First-principles data

With LAK on r2SCAN geometries, we obtain for InGaZnO₄:Sb (R3m, 11.1% substitution on the Zn site, [Sb] = 1.4×10²¹ cm⁻³) (crystalline, separate Ga and Zn layers, periodic dopants (q = 0), undoped r2SCAN cell, w/o SOC) (remark: not checked against measurements) a computed mean energy of the Sb s level in the gap (above the valence band edge) of 1.43 eV, a computed bottom of the Sb s level in the gap (above the valence band edge) of 1.06 eV, a computed top of the Sb s level in the gap (above the valence band edge) of 1.51 eV, a filling of the Sb s level in the gap of 100 % and a share on Sb of the Sb s level in the gap of 30 %.